Calculated properties

GGA-PBEsol gives a slab cut parallel to the (100) plane of O₂Zr (roughly 10 Å in thickness, outermost O sites occupied by S) an E_vac − E_CBM of 5.27 eV.

PBE+D3(BJ) gives a sheet of ZrTaS4 [P2/m] (1 layer) an electronic density of states near the Fermi level (within about 0.2 eV) of 0.355 states/eV per atom.

GGA-PBE predicts that Cd4TeS3 [Pm-3m] has an electronic density of states near the Fermi level (within about 0.4 eV) of 0.147 states/eV per atom.

GGA-PBEsol predicts that P substituting for Te (next to 1 Hf and 2 Pt) in a sheet of HfPtSe3Te (16.7% P) (remark: doubtful) has a WF of 5.03 eV.